Simulation summary

Formula, Case, Functional, Remark, Result
Ta(HBr)(NH)Br adsorbed on N-terminated ε-TaN(10-11), -, RPBE//rev-vdW-DF2, the same calculation in rev-vdW-DF2 missed its lab check, "formation energy taking Ta(s), HBr(g), NH3(g) and H2(g) as the reference states -2.52 eV"
COOH_ads on iridium (111), -, RPBE//rev-vdW-DF2, the same calculation in rev-vdW-DF2 missed its lab check, "ΔEf (vs. H2O(g), CH4(g), H2(g)) 1.90 eV"
Al(CH3)3I adsorbed on Al-terminated γ-TiAl(110), -, optB88-vdW//rev-vdW-DF2, the same calculation in rev-vdW-DF2 missed its lab check, "formation energy taking Al(s), CH4(g), HI(g) and H2(g) as the reference states -0.44 eV"
CH3N(CH3)CH2CHN(CH3)CH3_ads on nickel (111), -, RPBE//rev-vdW-DF2, the same calculation in rev-vdW-DF2 missed its lab check, "ΔEf (vs. CH4(g), NH3(g), H2(g)) 8.02 eV"
star-C4 adsorbed on Al-terminated Al3Ta(110), star-C4: three bare carbon atoms around a fourth, rev-vdW-DF2, this method missed its lab check, "formation energy (reference species: CH4(g), H2(g)) 7.40 eV"
O_i near the a-HfO2/a-SiO2 interface, "2.2 Å into the amorphous SiO2 from interface 2, bonded to 1 O + 1 Si at charge 0, bonded to 1 Hf + 1 Si at charge -2, Fermi level at the VBM of amorphous HfO2, against O2 molecules", r²SCAN, one site in one model; not checked against measurements, defect formation energy in charge state 0 0.89 eV
Ru(CH2CHCHCH)_ads on ruthenium (10-15), -, rev-vdW-DF2, this method missed its lab check, formation energy E_f with respect to solid ruthenium and gaseous CH4 and H2 2.54 eV
SiF2I adsorbed on Ni/Si-terminated NiSi(111), -, RPBE//rev-vdW-DF2, the same calculation in rev-vdW-DF2 missed its lab check, "formation energy ΔEf with respect to gaseous HF, SiH4, HI and H2 -3.30 eV"
CH2OH* on mixed Ru/Si-terminated RuSi(110) (CsCl structure), -, rev-vdW-DF2, this method missed its lab check, "ΔEf (vs. CH4(g), H2O(g), H2(g)) 1.33 eV"
interstitial F in amorphous Ga-Zn oxide (Ga:Zn = 1:2), "at a site where it rests at charge -1 as a fluoride ion, with F bonded to Ga at 2.01 Å, Ga at 2.11 Å, Zn at 2.28 Å, Fermi level at the conduction band minimum, against ½F2", HSE06, a learned potential made the glass; not checked against measurements; one site in one model, formation energy in charge state -1 -2.83 eV
fluorine interstitial (F_i) in amorphous In-Ga oxide with In:Ga = 1:2, "fluoride when the charge is -1, with F bonds of 2.11 Å to In, 2.12 Å to Ga and 2.46 Å to a second In, Fermi level at the CB minimum, μ_F taken from ½F2", HSE06 (relaxed in HSE06), a learned potential made the glass; not checked against measurements; one site in one model, formation energy in charge state -1 -3.23 eV
Si(CH3)(CHCH2)_ads on copper (111), -, RPBE//rev-vdW-DF2, the same calculation in rev-vdW-DF2 missed its lab check, "ΔEf (vs. CH4(g), SiH4(g), H2(g)) 3.45 eV"